Computed values

Substitutional Sb on the Al site (Sb_Al) in α-aluminium oxide (space group No. 167) (-3 charge state, S = 1/2, symmetry close to C1) was studied in DD-PBE0 on HSE06 geometries (remark: this charge is never the stable one), where its total spin-up minus spin-down population of the Al atoms equals 0.13 electrons, its total spin-up minus spin-down population of the O atoms equals 0.45 electrons and its total spin-up minus spin-down population of the Sb atoms equals 0.42 electrons.